DFT results

(C2H10N2)Br2 [C2/m]; r2SCAN+rVV10; energy above hull 79 meV/atom; cohesive energy 3.62 eV/atom; density 2.20 g/cm³
GeCl2 (germanium dichloride) [C2/c]; r2SCAN+rVV10; energy above hull 46 meV/atom; cohesive energy 3.14 eV/atom; density 3.02 g/cm³